DFT results

HSE06 on r²SCAN geometries predicts that an In atom (bonded to 5 O; to 6 O without the defect; 2.72 Å from the defect) at interstitial H (charge -1; as a hydroxyl; nearest metals Ga at 2.3 Å, In at 2.7 Å, In at 2.8 Å, In at 2.9 Å and In at 3.1 Å) in amorphous indium-gallium oxide (3:1 In:Ga) (remark: such values missed their lab check, which had only other elements; a learned potential made the glass; metals trap two of the electrons, and in HSE06 such forms are almost never as stable as charge +1; includes a lasting rearrangement of the glass) has an indium-115 quadrupolar coupling C_Q of 240 MHz.